First-principles data

AM05 predicts that Zr2AuCu (space group P4/mmm) has a volume per atom of 18 A^3/atom.